{"compound": "Zn2CuTa", "space_group": "P4/mmm, No. 123", "method": "HSE", "bulk modulus [GPa]": 134}
{"compound": "ZrSc7Sb4", "space_group": "I-42m", "method": "PET-OMAD-S (machine-learned potential)", "bulk modulus [GPa]": 76}
{"compound": "Nb5V", "space_group": "Cmmm", "method": "GGA-PBEsol", "bulk modulus [GPa]": 181}
{"compound": "Ti4Nb3MoN4", "space_group": "I4mm", "method": "SevenNet-l3i5 (machine-learned potential)", "remark": "doubtful: it relaxed to a cell whose proportions differ from the given one's by over 8%", "bulk modulus [GPa]": 190}
{"compound": "CoCuAl4", "space_group": "R-3m", "method": "GGA-PBEsol", "bulk modulus [GPa]": 111}
{"compound": "Al2ZnCu4Sc", "space_group": "P4/mmm, No. 123", "method": "GGA-PBEsol", "bulk modulus [GPa]": 121}
{"compound": "BaZnSi", "space_group": "P-6m2", "method": "GGA-PBEsol", "bulk modulus [GPa]": 49}
{"compound": "FeCaOSe", "space_group": "P2_1, No. 4", "method": "PET-OMat-S+D3(BJ) (machine-learned potential)", "remark": "doubtful", "bulk modulus [GPa]": 67}
{"compound": "CrW3", "space_group": "Fm-3m, No. 225", "method": "GGA-PBEsol", "bulk modulus [GPa]": 308}
{"compound": "TlPbTeBr", "space_group": "R3m", "method": "GGA-PBEsol", "bulk modulus [GPa]": 28}
{"compound": "Pb2ZnMgBr8", "space_group": "C2/m, No. 12", "method": "rVV10", "bulk modulus [GPa]": 20}
{"compound": "IrGaO4", "space_group": "I41md", "method": "GGA-PBEsol", "bulk modulus [GPa]": 240}
{"compound": "Hf3CaSrO8", "space_group": "Cm, No. 8", "method": "SevenNet-l3i5 (machine-learned potential)", "bulk modulus [GPa]": 112}
{"compound": "Zr2IrCo3", "space_group": "R-3m", "method": "PET-OMat-S (machine-learned potential)", "bulk modulus [GPa]": 180}
{"compound": "Al2ZnSrO5", "space_group": "C2, No. 5", "method": "SevenNet-0+D3(BJ) (machine-learned potential)", "bulk modulus [GPa]": 98}
{"compound": "Al2CTe", "space_group": "I-42d", "method": "GGA-PBEsol", "bulk modulus [GPa]": 94}
{"compound": "Al3Fe3Pt2RuTi3", "space_group": "Imm2, No. 44", "method": "PET-OMat-S (machine-learned potential)", "bulk modulus [GPa]": 194}
{"compound": "ZnAu2TiLa", "space_group": "I-4m2, No. 119", "method": "SevenNet-l3i5 (machine-learned potential)", "bulk modulus [GPa]": 83}
{"compound": "VTi2B6", "space_group": "P6/mmm, No. 191", "method": "MACE-MPA-0 (machine-learned potential)", "bulk modulus [GPa]": 302}
{"compound": "Zn2Hg5S7", "space_group": "I-4m2, No. 119", "method": "GGA-PBEsol", "bulk modulus [GPa]": 65}
{"compound": "RbCs4AuP2", "space_group": "R-3m", "method": "LDA", "bulk modulus [GPa]": 23}
{"compound": "BaNa4Sb2", "space_group": "R-3m, No. 166", "method": "GGA-PBEsol", "bulk modulus [GPa]": 24}
{"compound": "Al3GaN3P", "space_group": "Amm2, No. 38", "method": "HSE", "bulk modulus [GPa]": 158}
{"compound": "AlW4C2As", "space_group": "P-6m2, No. 187", "method": "MACE-MPA-0 (machine-learned potential)", "remark": "doubtful: the cell is unstable against strain in DFT", "bulk modulus [GPa]": 202}